We ran DFT (r2SCAN) on barium metatantalate (space group #193) and found that its volume is 15.6 Å³ per atom. When K3LaIrO6 (space group R-3c) is calculated with DFT (r2SCAN), the density is 4.85 g/cm3 and the energy of cohesion is 4.65 eV/atom.